DFT results

SbPo2Te2 (R-3m), start: r²SCAN by G0W0 from r2SCAN => Fermi-level renormalisation factor Z from single-shot GW on r²SCAN 0.75, G0W0 band narrowing at the Fermi level (r2SCAN starting point) 0.00 %, r2SCAN+G0W0 occupied QP bandwidth 5.90 eV
Sc2HfAu3 (P2_1/m), start: r²SCAN by G0W0 from r2SCAN => Fermi-level renormalisation factor Z from single-shot GW on r²SCAN 0.69, G0W0 band narrowing at the Fermi level (r2SCAN starting point) -8 %, r2SCAN+G0W0 occupied QP bandwidth 8.92 eV